{"formula": "Ru (0001), bare", "case": "reaction AlMe3 → AlMe2* + Me* (AlMe3 = trimethylaluminium) at a full inhibitor layer of bis(dimethylamino)dimethylsilane (bound by SiMe2(NMe2)2 → SiC6H17N2* + ½ H2; 1.9 per nm²), less one molecule per cell,, 1.57 nm² surface unit cell", "xc": "optB88-vdW//r²SCAN+rVV10", "remark": "not checked against measurements", "reaction energy from the separated reactants to the adsorbed products [eV]": -1.96}